First-principles data

At the RPBE at r2SCAN's lattice level, an Al_C center in 4H-silicon carbide (4H polytype, charge +4, Cs symmetry, atom: the defect's Al, with 3 C and 5 Si as neighbours) shows a highest single-atom vibrational wavenumber in a 96-site cell with one k-point and all other atoms frozen of 450 1/cm.

According to PBEsol at r2SCAN's lattice, a C_O center in α-quartz silica (charge 0, C1 symmetry, atom: the defect's C, with 2 Si as neighbours) has an Einstein frequency along the stiffest axis (all other atoms fixed) of 986 1/cm.

At the DFT (r2SCAN) level, the C_O–Si_Hf pair in monoclinic hafnium oxide [P2₁/c] (charge +4, at a 3-fold site of O, C1 symmetry, atom: the defect's Si, with 4 O and 1 C as neighbours) shows an Einstein frequency along the stiffest axis (all other atoms fixed) of 643 1/cm, a single-atom vibrational frequency along the axis of intermediate stiffness with all other atoms frozen of 533 1/cm and a lowest vibrational wavenumber from the single-atom partial Hessian (all other atoms frozen) of 476 1/cm.

At the RPBE at r2SCAN's lattice level, the O_N–V_N pair in β-silicon nitride (charge -1, Cs symmetry, atom: the defect's O, with 2 Si as neighbours) shows an Einstein frequency along the stiffest axis (all other atoms fixed) of 828 1/cm.

According to DFT (r2SCAN), the La_Al–Hᵢ pair in corundum (alumina) (charge -1, C1 symmetry, atom: the defect's H, with 2 Al, 3 O and 1 La as neighbours) has an Einstein frequency along the stiffest axis (all other atoms fixed) of 1945 1/cm, a single-atom vibrational frequency along the axis of intermediate stiffness with all other atoms frozen of 1428 1/cm and a lowest vibrational wavenumber from the single-atom partial Hessian (all other atoms frozen) of 1176 1/cm.

According to DFT (r2SCAN), N on Si's site next to interstitial O in diamond cubic Si [Fd-3m] (charge +1, Cs symmetry, atom: the defect's N, with 4 Si as neighbours) has an Einstein frequency along the stiffest axis (all other atoms fixed) of 542 1/cm, a single-atom vibrational frequency along the axis of intermediate stiffness with all other atoms frozen of 422 1/cm and a lowest vibrational wavenumber from the single-atom partial Hessian (all other atoms frozen) of 382 1/cm.

At the RPBE at r2SCAN's lattice level, a N_O center in zincite (zinc oxide) (charge 0, Cs but nearly C3v symmetry, atom: the defect's N, with 4 Zn as neighbours) shows an Einstein frequency along the stiffest axis (all other atoms fixed) of 543 1/cm.

At the HSE06 at r2SCAN's lattice level, the C_O–Ti_Ga pair in β-gallium oxide [C2/m] (charge +1, at a 3-fold site of O and a 6-fold site of Ga, Cs symmetry, atom: the defect's C, with 1 O, 2 Ga and 1 Ti as neighbours) shows an Einstein frequency along the stiffest axis (all other atoms fixed) of 751 1/cm.

According to DFT (r2SCAN), the F_O–N_O pair in sinoite (disilicon dinitride oxide) (charge 0, Cs symmetry, atom: the defect's F, with 2 Si as neighbours) has an Einstein frequency along the stiffest axis (all other atoms fixed) of 469 1/cm, a single-atom vibrational frequency along the axis of intermediate stiffness with all other atoms frozen of 275 1/cm and a lowest vibrational wavenumber from the single-atom partial Hessian (all other atoms frozen) of 230 1/cm.

According to DFT (r2SCAN), the B_Ga–Hᵢ pair in wurtzite gallium nitride (charge +1, Cs symmetry, atom: the defect's H, with 1 N as neighbours) has an Einstein frequency along the stiffest axis (all other atoms fixed) of 3410 1/cm, a single-atom vibrational frequency along the axis of intermediate stiffness with all other atoms frozen of 770 1/cm and a lowest vibrational wavenumber from the single-atom partial Hessian (all other atoms frozen) of 726 1/cm.